Task: estimate the r2SCAN+rVV10 result for ZrO2 (Pca2₁) doped with Ce at 12.5% of the cation sublattice ((111) film at 0% biaxial strain, one quasi-random Zr28Ce4O64 cell).
Answer: mean anion polar displacement (fluorite reference) 0.262 Å

Task: estimate the r2SCAN+rVV10 result for polar orthorhombic ZrO2 (space group 29) with cation-site La at 6.25% and compensating O vacancies on 1.56% of the O sublattice ((111) film at +2% biaxial strain, one quasi-random Zr30La2O63 cell).
Answer: mean anion polar displacement (fluorite reference) 0.248 Å

Task: estimate the r2SCAN+rVV10 result for polar orthorhombic HfO2 (space group 29) with cation-site Ca at 6.25% and compensating O vacancies on 3.12% of the O sublattice ((001) film at 0% biaxial strain, one quasi-random Hf30Ca2O62 cell).
Answer: mean anion polar displacement (fluorite reference) 0.267 Å